* AgScS2 (space group R3m): PBE0 theoretical smallest direct gap 3.757 eV
* AuCdSn8 (space group C222): DFT (PBEsol) (remark: doubtful) density of states within about 0.2 eV of the Fermi level 0.348 states/eV per atom